Simulation summary

a free-standing (211) film of 5 cation layers cut from antipolar orthorhombic (Pbca) Hf0.5Zr0.5O2 (indexed on a 10.0 × 5.2 × 5.1 Å cell, Hf and Zr in alternate planes, with 8 H2O taken up on each face per 90 Å² cell) was studied in r2SCAN+rVV10 (remark: not checked against measurements), where its diagonal component of the surface stress tensor along the 7.29 Å cell edge (tension positive) equals 0.73 N/m, its surface stress τ transverse to the 7.29 Å unit-cell edge (τ > 0 tensile) equals 0.03 N/m and its absolute in-plane shear surface stress parallel to the 7.29 Å cell edge equals 0.06 N/m.